First-principles data

Within PBE+D3(BJ), trigonal Mo₃ReS₅Se₃ (#156) (ε_biax = +1.6% in the (0001) plane) is found to have a lattice parameter a of 3.262 Å, a cell length c of 24.29 Å, a ρ of 6.462 g/cm³, a nearest-neighbor distance averaged over all atoms of 2.448 Å, a shortest bond length from Re to its first coordination sphere of 2.389 Å and a longest Re bond length in the first coordination shell of 2.390 Å.
tetragonal Fe₂Ni (#139) (I4/mmm symmetry prior to optimization) was studied in PBE, where its lattice parameter a equals 2.502 Å, its cell length c equals 11.04 Å, its ρ equals 8.194 g/cm³, its nearest-neighbor distance averaged over all atoms equals 2.502 Å and its d_min(Ni–any atom) equals 2.502 Å.
Within LDA, hexagonal ordered NaMg₀.₅Cd₀.₅ (#194) (uniaxial strain ε = +3% along [11̄00]) is found to have a lattice parameter a of 5.089 Å, a cell length c of 9.490 Å, a ρ of 2.921 g/cm³, a nearest-neighbor distance averaged over all atoms of 3.008 Å, a shortest bond length from Cd to its first coordination sphere of 2.887 Å and a longest Cd bond length in the first coordination shell of 3.432 Å.
tetragonal Fe₂TlSb₂ (#108) was studied in PBE, where its lattice parameter a equals 7.040 Å and its cell length c equals 8.542 Å.
When unstrained SiO2 (stishovite, P42/mnm) is measured, a = 4.18, c = 2.667 Å and the density is 4.28 g/cm³ (ambient conditions). Within PBEsol, stishovite (SiO2) (P42/mnm) (-3.6% uniaxial strain along [110]) is found to have a lattice parameter a of 4.114 Å, a cell length c of 2.713 Å, a ρ of 4.348 g/cm³, a nearest-neighbor distance averaged over all atoms of 1.758 Å, a shortest bond length from Si to its first coordination sphere of 1.741 Å and a longest Si bond length in the first coordination shell of 1.802 Å.
Within r2SCAN, rhombohedral CuSbTe₂ (copper antimony ditelluride) (#160) is found to have a lattice parameter a of 4.335 Å, a cell length c of 23.34 Å, a ρ of 5.777 g/cm³ and a nearest-neighbor distance averaged over all atoms of 2.675 Å.
KScTi2O6 (Amm2) was studied in PBEsol, where its lattice parameter a equals 7.625 Å, its unit cell dimension b equals 5.410 Å, its cell length c equals 5.673 Å, its ρ equals 3.913 g/cm³ and its nearest-neighbor distance averaged over all atoms equals 1.957 Å.
orthorhombic YNiGa₄ (#63) was studied in PBE, where its lattice parameter a equals 4.109 Å, its unit cell dimension b equals 15.32 Å and its cell length c equals 6.592 Å.
RbWN2F (P4/mmm) was studied in r2SCAN, where its lattice parameter a equals 3.959 Å, its cell length c equals 4.383 Å, its ρ equals 7.648 g/cm³ and its nearest-neighbor distance averaged over all atoms equals 2.186 Å.
Within PBEsol, trigonal SrSnCO (#156) is found to have a lattice parameter a of 3.742 Å, a cell length c of 6.150 Å, a ρ of 5.218 g/cm³ and a nearest-neighbor distance averaged over all atoms of 2.191 Å.
Measurements on CoFe (wairauite, Pm-3m) find a density of 8.2 g/cm³. Within PBEsol, CoFe (Cmmm) is found to have a lattice parameter a of 2.779 Å, a unit cell dimension b of 3.975 Å, a cell length c of 3.939 Å, a ρ of 8.761 g/cm³, a nearest-neighbor distance averaged over all atoms of 2.410 Å and a d_min(Co–any atom) of 2.410 Å.
Sr2ZrRuO6 (C2/m) (+3% uniaxial strain along [100]) was studied in PBE, where its lattice parameter a equals 10.19 Å, its unit cell dimension b equals 5.678 Å, its cell length c equals 5.790 Å, its ρ equals 5.735 g/cm³, its nearest-neighbor distance averaged over all atoms equals 2.128 Å and its shortest bond length from O to its first coordination sphere equals 2.001 Å.
monoclinic ordered Al₀.₆₂₅In₀.₁₂₅Ga₀.₂₅Sb₀.₂₅As₀.₇₅ (#6) (uniaxial strain ε = -1% along [010]) was studied in PBEsol, where its lattice parameter a equals 5.856 Å, its unit cell dimension b equals 4.098 Å, its cell length c equals 16.56 Å, its ρ equals 4.521 g/cm³, its nearest-neighbor distance averaged over all atoms equals 2.491 Å and its shortest bond length from In to its first coordination sphere equals 2.596 Å.
Within PBE+U, tetragonal ordered Ba₀.₄Sr₀.₆CrO₃ (#99) is found to have a lattice parameter a of 3.902 Å and a cell length c of 19.88 Å.
Within PBEsol, orthorhombic Fe₄Ni₃ (#71) (ε_biax = -3.6% in the (001) plane) is found to have a lattice parameter a of 2.388 Å, a unit cell dimension b of 3.372 Å, a cell length c of 18.03 Å, a ρ of 9.140 g/cm³, a nearest-neighbor distance averaged over all atoms of 2.388 Å and a shortest bond length from Ni to its first coordination sphere of 2.388 Å.
As measured, LiI (NaCl structure, Fm-3m) at ambient pressure has a density of 4.061 g/cm³ (298 K, X-ray density, X-ray diffraction). As measured, LiI (rock salt, Fm-3m) at ambient pressure has a = 6 Å (X-ray diffraction). Within PBE, cubic lithium iodide (external pressure of 3 GPa) is found to have a lattice parameter a of 5.793 Å, a ρ of 4.573 g/cm³, a nearest-neighbor distance averaged over all atoms of 2.896 Å, a shortest bond length from I to its first coordination sphere of 2.896 Å, a longest I bond length in the first coordination shell of 2.896 Å and a volume strain ε_V of -10.93 %.